Computed values

At the r2SCAN meta-GGA level, Na3LiC2O6 in No. 187 shows a mean atomic volume of 11.9 Å3/atom.
At the DFT-LDA level, Sn at the Bi position (site 2 of 2) in CaBi2ZrO6 in No. 146 (1-in-8 replacement) shows a net μ_spin per cell of 0.998 Bohr magnetons and a maximum local spin moment of 0.346 Bohr magnetons.
According to r2SCAN meta-GGA, the (110) surface of MgPd2Sb in No. 225 (thickness t = 9.1 Å) has a mean NN distance of 2.711 Å, a film thickness (nucleus to nucleus) of 7.251 Å and a separation of the closest pair of atoms of 2.646 Å.
According to DFT (PBEsol), Hg at the Al position (site 2 of 6) in AgCu3Al6 in No. 156 (1-in-18 replacement) has a substitution energy E_sub of 0.20 eV.
At the HSE06 hybrid DFT level, a neutral Ga-on-In antisite (site 1 of 4) in In2Ga2P3As in P1 (32-atom cell) shows a theoretical largest energy gap near the Fermi level of 1.296 eV and a theoretical occupied-unoccupied gap of 1.296 eV.
At the HISS level, the (010) surface of InCdBr3 in No. 62 (thickness t = 8.1 Å) shows a theoretical VBM–CBM gap of 4.10 eV.
At the HSE06 hybrid DFT level, a neutral S vacancy (site 1 of 5) in a sheet of Ta2Mo3S10 (30-atom host supercell) shows a theoretical largest energy gap near the Fermi level of 0.365 eV and a theoretical occupied-unoccupied gap of 0.000 eV.
According to DFT (PBEsol), a neutral Sb vacancy (site 4 of 4) in Ga5AlAs2Sb4 in No. 8 (supercell size: 36 atoms, reference: pure elements) (remark: doubtful) has a formation energy of 2.22 eV.
According to HSE06 hybrid DFT, In at the Si position in Sc7Si2Te2 in No. 44 (1-in-6 replacement) has a substitution energy E_sub of 1.09 eV.
According to HSE06 hybrid DFT, the (100) surface of Zn2CdTe3 in No. 36 (thickness t = 19.7 Å) has a CBM depth below vacuum of 3.48 eV.
At the DFT (PBEsol) level, a neutral P vacancy (site 3 of 6) in In6AlP6Sb in No. 160 (42-atom host supercell) (remark: doubtful: it relaxed to a cell whose proportions differ from the given one's by over 8%) shows a theoretical occupied-unoccupied gap of 0.000 eV.
At the r2SCAN meta-GGA level, the (110) surface of B2PAs in I-42d (9.8 Å film) shows a CBM depth below vacuum of 4.86 eV.
According to r2SCAN+SOC, Ti2In2N in R-3m (remark: doubtful: it includes the strain energy of another functional's geometry) has a ΔE_f of -0.94 eV/atom.
At the DFT (PBEsol) level, LaInZnTeSe2 in No. 6 shows a directionally averaged hole effective mass (harmonic mean) of 0.725 m_e, a Hill shear modulus of 15.09 GPa, a Hill-averaged Young's modulus of 37.65 GPa, a highest Γ-point phonon frequency of the simulation cell of 206.3 cm-1, an energy relative to the composition-weighted average of LaInZnTe3 and LaInZnSe3 in their P21/m forms of -1.321 meV per atom and a Poisson's ratio (Voigt–Reuss–Hill average) of 0.248.
According to r2SCAN meta-GGA, the (10-10) surface of MgCuAs in No. 186 (thickness t = 7.1 Å) has a CBM depth below vacuum of 4.18 eV.
According to r2SCAN0, ZrSn4S7Se3 in No. 156 has a theoretical largest energy gap near the Fermi level of 2.171 eV and a theoretical occupied-unoccupied gap of 2.171 eV.
At the r2SCAN+SOC level, the (001) surface of Nb10Mo in No. 12 (thickness t = 12.3 Å) shows a work function Φ of 3.78 eV.
At the MACE-MPA-0 (machine-learned potential) level, Ge at the Ga position in GaAl5 in No. 164 (1-in-4 replacement) shows a substitution energy E_sub of 0.30 eV.
According to HSE06 hybrid DFT, RaGaAs in No. 156 has a theoretical VBM–CBM gap of 0.59 eV.
According to DFT (PBEsol), the (10-11) surface of Cr8Ru5 in No. 166 (thickness t = 11.8 Å) has a work function Φ of 4.54 eV.
According to DFT-LDA, FeCo4Ni2 in Cm has a net magnetic moment μ of 1.39 μ_B/atom.
According to DFT (PBEsol), a neutral Te vacancy (6-fold site) in In2HgTe2 in No. 2 (supercell size: 30 atoms, reference: pure elements) has a formation energy of 1.40 eV.
At the r2SCAN+D3(BJ) level, the (10-11) surface of Ca3N2 in No. 164 (thickness t = 17.8 Å) shows a CBM depth below vacuum of 1.33 eV.
According to DFT (PBEsol), BaSn2O3 in No. 29 has a bulk modulus of 29 GPa.